Calculations on DMAS on bare Ir(111) (coverage 0.98 per nm², reacted: split into SiC2H6N (on Ir) and 3 × H (on Ir), 3 Si-H bonds opened) with rev-vdW-DF2 (remark: the same calculation in r2SCAN+rVV10 missed its lab check) yield a reaction energy for chemisorption from the gas, with reaction at the surface (negative = exothermic) of -3.63 eV.

Calculations on hexafluoroacetylacetone (enol) adsorbed on hydroxylated monoclinic HfO2(-111), with 2.3 terminal OH and 2.3 bridging OH per nm² (coverage 0.76 per nm², reacted: split into C5HO2F6 (on Hf) and H (on O), 1 O-H bond opened) with RPBE-D3//r²SCAN+rVV10 (remark: not checked against measurements; other products may be lower) yield a reaction energy for chemisorption from the gas, with reaction at the surface (negative = exothermic) of -1.66 eV.

Calculations on AlHMe2 adsorbed on bare C54-TiSi2(001) (coverage 0.64 per nm², reacted: split into AlC2H6 (on Si and Ti) and H (on Si and Ti), 1 Al-H bond opened) with rev-vdW-DF2 (remark: not checked against measurements; the thin slab distorts; counts from the monomer, though the vapour can be largely dimers; the surface is metastable, as it has a lower form; other products may be lower) yield a reaction energy for chemisorption from the gas, with reaction at the surface (negative = exothermic) of -2.16 eV.

With rev-vdW-DF2//r²SCAN+rVV10, we obtain for MeSO3H adsorbed on hydroxylated α-Al2O3(0001), with 15.3 bridging OH per nm² (coverage 0.73 per nm², reacted: split into CH3SO3 (unbound) and H (on O), 1 O-H bond opened) (remark: not checked against measurements; other products may be lower) a reaction energy for chemisorption from the gas, with reaction at the surface (negative = exothermic) of -1.42 eV.

With rev-vdW-DF2//r²SCAN+rVV10, we obtain for atomic oxygen on hydrogen-terminated germanium (100) (2×1) with one hydrogen per dimer atom (coverage 0.78 per nm², reacted: OH (with H from the surface, on Ge)) (remark: not checked against measurements; other products may be lower) a reaction energy for chemisorption from the gas, with reaction at the surface (negative = exothermic) of -5.55 eV.

With rev-vdW-DF2//r²SCAN+rVV10, we obtain for GaEt3 adsorbed on Si(100)-(2×1), with one F on each dimer atom (coverage 0.85 per nm², reacted: split into GaC4H10F (with F from the surface, unbound) and C2H5 (on Si), 1 Ga-C bond opened) (remark: not checked against measurements; other products may be lower) a reaction energy for chemisorption from the gas, with reaction at the surface (negative = exothermic) of -1.52 eV.

Calculations on AlMe2Cl adsorbed on fluorinated wurtzite ZnO(10-10), with 11.9 F per nm² (coverage 0.75 per nm², reacted: split into AlC2H6 (on F, O and Zn) and Cl (on Zn), 1 Al-Cl bond opened) with rev-vdW-DF2//r²SCAN+rVV10 (remark: not checked against measurements; counts from the monomer, though the vapour can be largely dimers; the surface is metastable, as it has a lower form; other products may be lower) yield a reaction energy for chemisorption from the gas, with reaction at the surface (negative = exothermic) of -1.73 eV.

Calculations on InEt3 adsorbed on bare amorphous InGaZnO4 (coverage 0.86 per nm², reacted: split into InC4H10 (on O) and C2H5 (on In), 1 In-C bond opened) with rev-vdW-DF2//r²SCAN+rVV10 (remark: not checked against measurements; one small patch, and a learned potential made the glass; other products may be lower) yield a reaction energy for chemisorption from the gas, with reaction at the surface (negative = exothermic) of -2.52 eV.